DFT results

Crystal & Space group & System & Theory & Remark & Result \\
\hline
NiTlNaF$_6$ & P-31c & - & r2SCAN+U & - & highest phonon frequency 467 cm-1; highest longitudinal phonon frequency at gamma 467 cm-1; mean phonon frequency 246 cm-1; Debye temperature of the mean phonon frequency 473 K; widest phonon gap 25 cm-1; zero point energy 45.8 meV/atom \\
NaZn(CO3)(OH) & Pc & - & r²SCAN & - & strongest infrared line 1419 cm-1; strongest infrared line's intensity 1049 km/mol; total infrared intensity 5448 km/mol; highest polar longitudinal frequency 3417 cm-1 \\
ZrBaO$_3$ & Imma & - & r²SCAN & - & strongest infrared line 198 cm-1; strongest infrared line's intensity 1120 km/mol; total infrared intensity 6862 km/mol; highest polar longitudinal frequency 691 cm-1 \\
Mg$_{30}$CuCaO$_{32}$ & P4/mmm & - & r²SCAN & - & rms displacement at 298 K (O, c) 0.063 Å; rms displacement at 298 K (O, perpendicular to c) 0.065 Å \\
Ga$_4$BaO$_7$ & P6$_3$/m & p-type conduction & r2SCAN+SOC & - & highest power factor over relaxation time (300 K) 24 ×10¹⁰ W/(m K² s); highest power factor over relaxation time (600 K) 32 ×10¹⁰ W/(m K² s); highest power factor over relaxation time (900 K) 33 ×10¹⁰ W/(m K² s) \\
CrBa$_2$S$_3$ & Pnma & - & r2SCAN+rVV10 & - & vibrational free energy (50 K) 28 meV/atom; vibrational free energy (100 K) 24 meV/atom; vibrational free energy (200 K) 2 meV/atom; vibrational free energy (298 K) -30 meV/atom; vibrational free energy (600 K) -172 meV/atom; vibrational free energy (1000 K) -420 meV/atom \\
spinel MgSc2Se4 & Fd-3m & electrons & r2SCAN+SOC & - & Seebeck coefficient at 600 K (doping 1e+18 per cm³) -532 μV/K; Seebeck coefficient at 600 K (doping 1e+19 per cm³) -338 μV/K; Seebeck coefficient at 600 K (doping 1e+20 per cm³) -178 μV/K; Seebeck coefficient at 600 K (doping 1e+21 per cm³) -91 μV/K \\
MnCuTe$_4$O$_{10}$ & P4$_2$/nbc & temperature: 300 K & r2SCAN+U & - & frequency below which heat is carried in 100 nm grains (50%) 44 cm-1; frequency below which heat is carried in 100 nm grains (90%) 244 cm-1 \\
NbAgRb$_2$S$_4$ & Fddd & n-type carriers & r2SCAN+SOC & - & Seebeck coefficient at 900 K (doping 1e+18 per cm³) -796 μV/K; Seebeck coefficient at 900 K (doping 1e+19 per cm³) -598 μV/K; Seebeck coefficient at 900 K (doping 1e+20 per cm³) -399 μV/K; Seebeck coefficient at 900 K (doping 1e+21 per cm³) -200 μV/K \\
MgVO2 & R-3m & at 300 K & r2SCAN+U & - & frequency below which heat is carried (50%) 140 cm-1; frequency below which heat is carried (90%) 342 cm-1 \\
AlLaTe$_2$ & Pm & - & r2SCAN+rVV10 & - & rms displacement at 298 K (La, a) 0.082 Å; rms displacement at 298 K (La, b) 0.082 Å; rms displacement at 298 K (La, c) 0.086 Å; rms displacement at 298 K (Al, a) 0.137 Å; rms displacement at 298 K (Al, b) 0.105 Å; rms displacement at 298 K (Al, c) 0.102 Å \\
Ba3Al4O9 & P-1 & electrons & HSE06+SOC & - & highest power factor over relaxation time (300 K) 2.8 ×10¹⁰ W/(m K² s); highest power factor over relaxation time (600 K) 7.5 ×10¹⁰ W/(m K² s); highest power factor over relaxation time (900 K) 13 ×10¹⁰ W/(m K² s) \\
SnCdSbAs & Cc & temperature: 600 K & r2SCAN+rVV10 & - & frequency below which heat is carried in 100 nm grains (50%) 34 cm-1; frequency below which heat is carried in 100 nm grains (90%) 96 cm-1 \\
GaBF$_4$ & Pnma & n-type carriers & HSE06+SOC & - & Seebeck coefficient at 900 K (doping 1e+18 per cm³) -690 μV/K; Seebeck coefficient at 900 K (doping 1e+19 per cm³) -492 μV/K; Seebeck coefficient at 900 K (doping 1e+20 per cm³) -298 μV/K; Seebeck coefficient at 900 K (doping 1e+21 per cm³) -128 μV/K \\
Ta2O5 & Cm & holes & HSE06+SOC & - & Seebeck coefficient at 600 K (doping 1e+18 per cm³) 791 μV/K; Seebeck coefficient at 600 K (doping 1e+19 per cm³) 593 μV/K; Seebeck coefficient at 600 K (doping 1e+20 per cm³) 395 μV/K; Seebeck coefficient at 600 K (doping 1e+21 per cm³) 203 μV/K \\
RuZnSbO$_6$ & P4$_2$nm & - & r²SCAN & - & highest phonon frequency 785 cm-1; mean phonon frequency 378 cm-1; Debye temperature of the mean phonon frequency 726 K; widest phonon gap 13 cm-1; zero point energy 70.3 meV/atom; isochoric specific heat at 298 K 0.436 J/(g K) \\
pyrochlore-type In$_2$Si$_2$O$_7$ & - & - & r²SCAN & - & nearest neighbours (Si–O) 1.80 Å; nearest neighbours (In–O) 2.04 Å \\
monoclinic WO3 & P21/c & - & r²SCAN & - & mean phonon frequency (W) 204 cm-1; mean phonon frequency (O) 470 cm-1 \\
Cu$_2$SrSiS$_4$ & I-42m & - & r²SCAN & - & elastic constant (C11) 112 GPa; elastic constant (C12) 72.4 GPa; elastic constant (C13) 55.6 GPa; elastic constant (C33) 58.6 GPa; elastic constant (C44) 29.9 GPa; elastic constant (C66) 35.7 GPa \\
WZnMg$_2$N$_4$ & I-42m & - & r²SCAN & signs depend on the cell's orientation & electrons' part of the Pockels coefficient (r41) 1.21 pm/V; electrons' part of the Pockels coefficient (r63) 1.02 pm/V \\
HgAg$_2$SiTeS$_3$ & Cm & p-type conduction & HSE06+SOC & - & Seebeck coefficient at 900 K (doping 1e+18 per cm³) 674 μV/K; Seebeck coefficient at 900 K (doping 1e+19 per cm³) 496 μV/K; Seebeck coefficient at 900 K (doping 1e+20 per cm³) 300 μV/K; Seebeck coefficient at 900 K (doping 1e+21 per cm³) 117 μV/K \\
PdRuZr$_2$Sb$_2$ & I-42d & - & r2SCAN+SOC & The undoped crystal's own electrons and holes change the coefficient by 10 μV/K or more up to 10¹⁹ per cm³ at 900 K, and the second set's often at heavier doping and lower temperature too. Those values hang on the gap, and on giving electrons and holes the same relaxation time. HSE06 gives these bands a gap of 1.14 eV & undoped Seebeck coefficient with scattering by density of states (600 K) -322 μV/K; undoped Seebeck coefficient with scattering by density of states (900 K) -338 μV/K \\
YAgSb2 & P4/nmm & - & PBEsol+SOC & - & plasma energy (a) 5.0 eV; plasma energy (c) 2.5 eV \\
In5As3Se3 & Pmm2 & - & r2SCAN+rVV10 and r2SCAN & - & elastic constant (C44) 19.7 GPa; elastic constant (C55) 27.0 GPa; elastic constant (C66) 6.3 GPa \\
MnCN$_2$ & R-3m & - & r²SCAN & - & isochoric specific heat at 298 K 0.719 J/(g K) \\
SnPF$_7$ & P1 & p-type conduction & HSE06+SOC & The holes are so heavy that they may hop rather than move in bands, which the calculation assumes & highest power factor over relaxation time (300 K) 6.4 ×10¹⁰ W/(m K² s); highest power factor over relaxation time (600 K) 8.1 ×10¹⁰ W/(m K² s); highest power factor over relaxation time (900 K) 9.6 ×10¹⁰ W/(m K² s) \\
LiNi2P2 & I4/mmm & - & r²SCAN & - & highest phonon frequency 486 cm-1; mean phonon frequency 249 cm-1; Debye temperature of the mean phonon frequency 477 K; widest phonon gap 101 cm-1; zero point energy 46.2 meV/atom; isochoric specific heat at 298 K 0.587 J/(g K) \\
Ru$_2$In$_2$O$_7$ & Fd-3m & - & PBEsol+U & - & static dielectric constant 22.4 \\
Ti$_3$CaSr$_2$O$_9$ & P4/mmm & - & r²SCAN & has imaginary modes & electronic permittivity 5.62; refractive index 2.37; birefringence 0.002; reflectance below the gap 0.165; electronic polarisability 25.5 Å³ per formula unit; highest polar longitudinal frequency 849 cm-1 \\
Zn$_2$SrBaF$_8$ & I-4 & n-type carriers & HSE06+SOC & - & Seebeck coefficient at 600 K (doping 1e+18 per cm³) -507 μV/K; Seebeck coefficient at 600 K (doping 1e+19 per cm³) -311 μV/K; Seebeck coefficient at 600 K (doping 1e+20 per cm³) -133 μV/K \\
YbCuW2O8 & P2/c & at 300 K & r²SCAN & - & cubic forces at classical thermal displacements percent of harmonic 16; four phonon percent of heat carrying phonons scattering 10; tunnelling percent of conductivity 22 \\
SrGa2Sb2O7 & R32 & holes & HSE06+SOC & - & Seebeck coefficient at 300 K (doping 1e+18 per cm³) 560 μV/K; Seebeck coefficient at 300 K (doping 1e+19 per cm³) 364 μV/K; Seebeck coefficient at 300 K (doping 1e+20 per cm³) 181 μV/K; Seebeck coefficient at 300 K (doping 1e+21 per cm³) 84 μV/K \\